Computed values

an isolated slab with 8 metal-atom layers built from bulk non-polar Pbcn HfO2 in the (011) orientation (indexed on a 4.9 × 5.7 × 5.2 Å cell, with 2 H2O taken up on each face per 38 Å² cell) was studied in one-shot HSE06 on r²SCAN+rVV10 orbitals and geometries (remark: not checked against measurements; sensitive to the arrangement of H; the k-mesh can miss a band edge), where its ionization energy of the surface with the higher vacuum level equals 8.29 eV, its IP (surface with the lower vacuum level) equals 8.26 eV, its electron affinity (E_vac − E_C), higher-E_vac face equals 1.67 eV, its E_vac − E_CBM on the side where the vacuum level is lower equals 1.63 eV and its theoretical electronic band gap (counting any surface states) equals 6.6 eV.

Within one-shot HSE06 on r²SCAN+rVV10 orbitals and geometries, an unsupported 7-cation-layer Hf0.5Zr0.5O2 (112) slab cleaved from the tetragonal P42/nmc phase (indexed on a 3.6 × 3.6 × 5.2 Å cell, Hf and Zr in alternate planes, bare) (remark: not checked against measurements; it may have no barrier to the lower form; only metastable; the k-mesh can miss a band edge) is found to have an ionization energy of the surface with the higher vacuum level of 7.37 eV, an IP (surface with the lower vacuum level) of 7.24 eV, an electron affinity (E_vac − E_C), higher-E_vac face of 2.10 eV and an E_vac − E_CBM on the side where the vacuum level is lower of 1.97 eV.

free-standing TiO2 in the rutile structure (P42/mnm, (110) slab, thickness = 6 cation layers) (2×1 cell, bare, doped with 1 Zr for Ti per 38 Å² cell, dopants in the second cation layer) was studied in one-shot HSE06 on r²SCAN+rVV10 orbitals and geometries (remark: not checked against measurements; the k-mesh can miss a band edge), where its E_vac − E_VBM at the surface closest to the dopants equals 8.54 eV and its ionisation potential of the surface furthest from the dopants equals 8.32 eV.

a free-standing (-111) slab of monoclinic (P21/c) ZrO2 with 6 cation layers (bare, doped with 1 Zn for Zr and 1 O vacancy per 44 Å² cell, dopants in the second cation layer) was studied in one-shot HSE06 on r²SCAN+rVV10 orbitals and geometries (remark: not checked against measurements; the k-mesh can miss a band edge), where its E_vac − E_VBM at the surface closest to the dopants equals 7.56 eV, its ionisation potential of the surface furthest from the dopants equals 7.59 eV, its electron affinity χ on the dopant side equals 2.41 eV, its electron affinity χ on the far side of the film equals 2.43 eV and its theoretical electronic band gap (counting any surface states) equals 5.2 eV.

free-standing GeO2 in the rutile structure (P42/mnm, (110) slab, thickness = 6 cation layers) (2×1 cell, bare, doped with 2 La for Ge and 1 O vacancy per 36 Å² cell, dopants in the middle layers) was studied in r²SCAN+rVV10 (remark: not checked against measurements; the k-mesh can miss a band edge), where its ionization energy of the surface with the higher vacuum level equals 8.20 eV, its IP (surface with the lower vacuum level) equals 6.44 eV, its electron affinity (E_vac − E_C), higher-E_vac face equals 7.60 eV, its E_vac − E_CBM on the side where the vacuum level is lower equals 5.84 eV and its theoretical electronic band gap (counting any surface states) equals 0.6 eV.

Within r²SCAN+rVV10, a free-standing (001) slab of monoclinic (P21/c) ZrO2 with 6 cation layers (2×1 cell, bare, doped with 1 Al for Zr and 1 F for O per 54 Å² cell, dopants in the outermost cation layer) (remark: not checked against measurements; the k-mesh can miss a band edge) is found to have an E_vac − E_VBM at the surface closest to the dopants of 8.45 eV, an ionisation potential of the surface furthest from the dopants of 8.11 eV, an electron affinity χ on the dopant side of 4.17 eV, an electron affinity χ on the far side of the film of 3.83 eV and a theoretical electronic band gap (counting any surface states) of 4.3 eV.

Within one-shot HSE06 on r²SCAN+rVV10 orbitals and geometries, a free-standing (-111) slab of monoclinic (P21/c) HfO2 with 6 cation layers (bare, doped with 1 Mg for Hf and 1 O vacancy per 44 Å² cell, dopants in the second cation layer) (remark: not checked against measurements; includes a move of the O vacancy to the surface; the k-mesh can miss a band edge) is found to have an E_vac − E_VBM at the surface closest to the dopants of 6.84 eV and an electron affinity χ on the dopant side of 1.70 eV.

Within r²SCAN+rVV10, a free-standing (111) film of 6 cation layers cut from polar orthorhombic (Pca21) Hf0.5Zr0.5O2 (polar axis c, Hf and Zr in alternate planes, with 1 × (OH⁻ added on the positive face and H⁺ added on the negative face), doped with 1 Si for Hf per 45 Å² cell, dopants in the outermost cation layer at the polarization's negative face) (remark: not checked against measurements; includes a lasting rearrangement of the host; sensitive to the arrangement of H; the k-mesh can miss a band edge) is found to have an ionization energy at the positive polar face of 6.57 eV, an ionization potential of the negatively polarized surface of 6.83 eV, a χ (P⁺ surface) of 2.75 eV, an electron affinity (EA) on the face with negative polarisation charge of 3.00 eV and a theoretical electronic band gap (counting any surface states) of 3.8 eV.

Within r²SCAN+rVV10, a free-standing fluorite-type CeO2 (Fm-3m) nanosheet with (100) faces and 6 cation layers (with 1 HCl taken up on each face per 29 Å² cell) (remark: the same calculation in HSE06 missed its lab check; sensitive to the arrangement of H; the k-mesh can miss a band edge) is found to have an IE from the bulk valence band edge (two-face mean) of 8.22 eV.

Within r²SCAN+rVV10, an unsupported 6-cation-layer HfO2 (101) slab cleaved from the tetragonal P42/nmc phase (indexed on a 3.6 × 3.6 × 5.2 Å cell, with 2 H2O taken up on each face, doped with 2 Y for Hf and 1 O vacancy per 45 Å² cell, dopants in the second cation layer at the face with the lower vacuum level before doping) (remark: not checked against measurements; sensitive to the arrangement of H; the k-mesh can miss a band edge) is found to have an IE at the face with the higher vacuum level in the undoped film of 6.92 eV, an E_vac − E_VBM at the face with the lower vacuum level before doping of 5.55 eV, a χ at the face whose vacuum level was higher before doping of 2.79 eV, an electron affinity on the side that had the lower vacuum level in the undoped film of 1.42 eV and a theoretical electronic band gap (counting any surface states) of 4.1 eV.

Within one-shot HSE06 on r²SCAN+rVV10 orbitals and geometries, a free-standing (111) slab of polar orthorhombic (Pca21) Hf0.5Zr0.5O2 with 6 cation layers (polar axis c, Hf and Zr in alternate planes, with 1 × (OH⁻ added on the positive face and H⁺ added on the negative face), doped with 1 Ti for Hf per 45 Å² cell, dopants in the outermost cation layer at the polarization's positive face) (remark: not checked against measurements; sensitive to the arrangement of H; the k-mesh can miss a band edge) is found to have an ionization energy at the positive polar face of 7.44 eV, an ionization potential of the negatively polarized surface of 6.71 eV, a χ (P⁺ surface) of 2.28 eV, an electron affinity (EA) on the face with negative polarisation charge of 1.55 eV and a theoretical electronic band gap (counting any surface states) of 5.2 eV.

Within r²SCAN+rVV10, a free-standing (101) film of 6 cation layers cut from anatase (I41/amd) TiO2 (2×1 cell, bare, doped with 2 La for Ti and 1 O vacancy per 39 Å² cell, dopants in the middle layers) (remark: not checked against measurements; the k-mesh can miss a band edge) is found to have an ionization energy of the surface with the higher vacuum level of 7.71 eV, an IP (surface with the lower vacuum level) of 7.15 eV, an electron affinity (E_vac − E_C), higher-E_vac face of 5.21 eV, an E_vac − E_CBM on the side where the vacuum level is lower of 4.66 eV and a theoretical electronic band gap (counting any surface states) of 2.5 eV.